Compound	System	Functional	Remark	net number of Co atoms deposited per unit area per cycle at 400 °C [atoms/nm²]	net number of Si atoms deposited per unit area per cycle at 400 °C [atoms/nm²]
CoSi2 growth by thermal ALD from Co(C5H5)(CO)2 and then SiH2Cl2 on CoSi2(110) with Co/Si termination	doses: 10 Pa for 2 s then 100 Pa for 10 s, with 5 s purges	a mean-field microkinetic model on r2SCAN+rVV10//rev-vdW-DF2 (worse than guessing on published processes)	this model missed its lab check; the precursor already loosens a ligand as it lands; the model has no sink for the precursor's carbon, so any that stays limits growth; some by-products' volatility is assumed; saturation is unsure, as dense layers rebuild the surface; no growth of CoSi2, with solid C favoured; that may be false, as this functional puts deposition too far uphill; not yet steady	0.0098	0.020